Within r²SCAN+SOC, TlAgTiF6 in P3 is found to have a hole-band spin splitting of 21 meV and a conduction-band spin splitting Δc of 0.00 meV. Within r2SCAN, RaV12S16 in Cm is found to have an average Bader volume per Ra atom of 32.3 Å³, an average Bader volume per V atom of 9.8 Å³ and an average Bader volume per S atom of 23.0 Å³. R-Nb2O5 in C2/m was studied in r2SCAN, where its electron DOS effective mass equals 0.83 m₀, its conduction-band effective DOS at 300 K equals 1.9e+19 cm^-3, its energy of the next conduction band above the lowest one equals 0.46 eV, its mh* equals 2.4 m₀, its m*_DOS,h equals 4.3 m₀ and its Nv at 300 K equals 2.2e+20 cm^-3. Within r²SCAN+rVV10, monoclinic CrSnTe4Tl in Pm is found to have a Cr–Te nearest-neighbor distance of 2.76 Å, a Sn–Te nearest-neighbor distance of 2.93 Å and a Tl–Te nearest-neighbor distance of 3.40 Å. Within r2SCAN, Zr8Pd3Zn in P4/mmm is found to have a Zn-site Vzz of -1.40 ×10²¹ V/m², a ηQ(Zn) of 0.00, a magnitude of e²qQ/h at the Zn site of 4.14 MHz and a Zn NQR frequency ν_NQR (highest line) of 1.24 MHz. Within r2SCAN, Ba2Zn4AlSi3 in P-4m2 is found to have an ε2 at 0.5 eV excluding the intraband (Drude) term of 46, an ε2 at 0.75 eV excluding the intraband (Drude) term of 21, an ε2 at 1 eV excluding the intraband (Drude) term of 18, an ε2 at 1.25 eV excluding the intraband (Drude) term of 14, an ε2 at 1.5 eV excluding the intraband (Drude) term of 12 and an ε2 at 2 eV excluding the intraband (Drude) term of 19. monoclinic Na5P3Sn in P2_1/c was studied in r²SCAN+SOC, where its hole-band spin splitting equals 0.00 meV, its valence-band spin-splitting coefficient α equals 0.00 eV Å, its conduction-band spin splitting Δc equals 0.00 meV and its CB spin-splitting coefficient α equals 0.00 eV Å. VRhAl5 in P4/mmm was studied in r2SCAN, where its total magnetic moment per atom equals 0.28 μB per atom. Within r2SCAN, monoclinic BiCuGe2S6 in C2/c is found to have a pressure coefficient of the band gap dE_g/dP of -41.4 meV/GPa, a calculated slope of Eg versus the natural logarithm of volume of 1.62 eV and a bulk modulus B of 39.2 GPa. Within r2SCAN, tetragonal HfSc2Si2 in P4/mbm is found to have a reflectance (λ = 450 nm) of 43 %, a reflectance (λ = 550 nm) of 44 %, a reflectance (λ = 633 nm) of 46 % and a reflectance (λ = 650 nm) of 45 %. monoclinic B3CaMo in P2_1/m was studied in r2SCAN, where its elastic stiffness C46 equals 14.6 GPa. Within r²SCAN shifted to the HSE06 gap, trigonal MgSSeZn in P3m1 is found to have a refractive index perpendicular to the c axis at 589 nm of 2.28 and a refractive index along the c axis at 589 nm of 2.31.